Calculated properties

With GGA-PBEsol, we obtain for CrIr₃ in Pm3̄m ((110) plane strained biaxially by -1.5%) a N(E) within ~0.2 eV of EF of 0.699 states/eV per atom, a mean Fermi velocity ⟨vF⟩ of 5.692 10⁵ m/s, a spin polarisation of the electronic states near the Fermi level of 39.15 %, a maximum site-projected spin moment of 1.559 μB, an E(ε) − E(0) of 15.67 meV/atom and a mean in-plane stress (negative in compression) of -12.71 GPa.

With MACE-MPA-0 (machine-learned potential), we obtain for V₂Ni₂GeSi in P4mm an elastic stiffness coefficient c44 of 77.28 GPa, a Poisson's ratio νH in the Hill approximation of 0.313, a longitudinal wave velocity of the polycrystalline aggregate of 6.280 km s⁻¹, a speed of sound (shear waves, polycrystal) of 3.278 km s⁻¹ and a ΘD (elastic) of 470.4 K.